Computed values

Si3H8* → SiH3SiH2SiH2* + H* on the Si-terminated CoSi2(111) surface with 6.3 CH2CHCH2/nm² preadsorbed, 1.12 nm² cell by harmonic transition-state theory on optB88-vdW//rev-vdW-DF2 (remark: the same calculation in rev-vdW-DF2 missed its lab check on clean surfaces' barriers; the surface itself rearranges; the layer rearranges into a higher form than its reference, and a lower one may exist; an adsorbed state may be short-lived; the barrier may be too high, as the path starts above the reactants' lowest state; the search may have missed a lower arrangement of the layer; a lower path may have been missed; only an estimate, as no saddle converged) → log10 of the backward rate constant in s⁻¹ (300 °C, per site at unit coverages) 12.1
reaction Pt(CH3)2(cod)* → Pt(CH2)(CH3)(cod)* + H* on Pt(111), cod: 1,5-cyclooctadiene by harmonic transition-state theory on r2SCAN+rVV10//rev-vdW-DF2 (remark: the same calculation in rev-vdW-DF2 missed its lab check on barriers; an adsorbate's ring lies on the surface, and has nearly left its metal; it probably has a faster way to split) → log10 of the backward rate constant in s⁻¹ (300 °C, per site at unit coverages) 4.0